DFT results

NbAs [I41md], free-standing 2.95 nm thick (001) film, 20 atomic layers, unlike faces with the top one Nb-terminated, with 8.3 F atoms/nm² adsorbed in an ordered layer on the top face, 300 K, current along the less conductive in-plane <100> axis by PBEsol + non-self-consistent spin-orbit coupling on rescaled r2SCAN geometries (remark: not checked against measurements) => ballistic-limit G/W 5.65 G₀/nm, Sharvin conductance per unit area 0.150 ×10¹⁵ S/m², ballistic conductance per unit area relative to bulk 3.23, relative conductivity σ/σ_bulk (constant-τ approximation, same τ for both) 2.28
amorphous oxide with a metal composition of In:Ga:Zn = 2:1:3, O atom (bonded to 1 In, 1 Ga and 1 Zn at 1.93 to 2.13 Å), undefected host, quenched structure no. 3 by LAK on r2SCAN geometries (remark: such values missed their lab check; a learned potential made the glass) => electric quadrupole coupling constant C_Q of the O-17 nucleus -2.72 MHz